Computed values

DFT-HSE06 run on cubic diamond (carbon), substitutional palladium (Pd_{C}), charge -1, spin 3/2, about Td symmetry, nucleus: C with 4 C at 1.52 to 1.55 Å, 3.93 Å from the atom with the most spin, mean of 12 alike finished: smallest-magnitude principal value of the ¹³C hyperfine tensor = 11.5 MHz, A(¹³C) principal value (second largest in magnitude) = 11.5 MHz, largest-magnitude principal value of the ¹³C hyperfine tensor = 15.0 MHz, core polarisation term of the ¹³C isotropic HFCC = -0.91 MHz
DFT-HSE06 run on 3C-silicon carbide (F-43m, no. 216), aluminum–aluminum defect pair (Al_{Si}–Al_{Si}), 3C polytype, charge -1, spin 1/2, about C2v symmetry, nucleus: C with 4 Si at 1.88 to 1.90 Å, 6.17 Å from the atom with the most spin, mean of 2 alike finished: smallest-magnitude principal value of the ¹³C hyperfine tensor = 1.57 MHz, A(¹³C) principal value (second largest in magnitude) = 1.59 MHz, largest-magnitude principal value of the ¹³C hyperfine tensor = 9.14 MHz, core polarisation term of the ¹³C isotropic HFCC = -2.77 MHz
DFT-HSE06 run on baddeleyite-type hafnia, carbon–lanthanum defect pair (C_{O}–La_{Hf}), charge +2, spin 1/2, on the O site with 3 Hf at a mean 2.08 Å, about C1 symmetry, nucleus: C with 2 O at 1.40 to 1.42 Å and 2 Hf at 2.37 to 2.47 Å, part of the defect and with the most spin finished: smallest-magnitude principal value of the ¹³C hyperfine tensor = 35.2 MHz, A(¹³C) principal value (second largest in magnitude) = 37.2 MHz, largest-magnitude principal value of the ¹³C hyperfine tensor = 239 MHz, core polarisation term of the ¹³C isotropic HFCC = -76.3 MHz